[HSE12s] In4GaAs5 in Imm2, -3% uniaxial strain along [100]: calculated electronic band gap = 0.48 eV; vs experimental value: Ga0.2In0.8As (alloy, F-43m): band gap = 0.51 eV (film, 300 K, direct, epitaxial single crystal on (100) GaAs, n = 1e17 to 1e18 cm-3, electroreflectance)
[DFT (PBEsol)] Sn2Ge4Si3C3 in Cm, #8: bulk modulus K = 94 GPa
[hybrid DFT (HSE06)] Sn3GeC2Pb2 in R3m, #160: ΔEf = 0.76 eV/atom
[DFT (PBEsol)] ordered Al1.5Ga0.5Se3 in Cm, #8: aggregate compressional wave velocity VP = 3.463 km s⁻¹, transverse sound velocity vt of the polycrystalline aggregate = 1.987 km s⁻¹, Debye characteristic temperature from elastic data = 218.3 K
[PET-OMAD-S (machine-learned potential)] CsKSb2SSe3 in P1, #1: transverse sound velocity vt of the polycrystalline aggregate = 1.315 km s⁻¹, Debye characteristic temperature from elastic data = 132.3 K
[hybrid DFT (HSE06)] AlPS2Te2 in P1: calculated electronic band gap = 1.61 eV
[DFT (PBEsol)] D03 Mg3La: room-temperature resistivity = 20.5 micro-ohm cm
[hybrid DFT (HSE06)] ordered GeS0.25Te0.75 in R-3m, #166: calculated minimum direct band gap = 0.463 eV